1. indium monophosphide (InP), pair made of B on the In site and a H interstitial, charge -1, atom: P with 1 B at 2.05 Å and 3 In at 2.57 to 2.60 Å, 2.0 Å from the defect: PBEsol ΔSCF on r2SCAN geometries (remark: such values missed their lab check, which had only other elements; one k-point can split like atoms by about 0.3 eV) core-level P 2p binding-energy shift (relative to the perfect crystal) -0.01 eV
2. quartz-type germanium(IV) oxide, pair made of Al on the Ge site and P on the Ge site, charge 0, atom: P with 4 O at 1.50 to 1.56 Å, part of the defect: r2SCAN ΔSCF (remark: such values missed their lab check, which had only other elements) core-level P 2p binding-energy shift (relative to P on Ge's site at charge +1) -0.88 eV, initial-state part of the P 2p shift (relative to P on Ge's site at charge +1) -0.94 eV, final-state (screening) part of the P 2p shift (relative to P on Ge's site at charge +1) 0.06 eV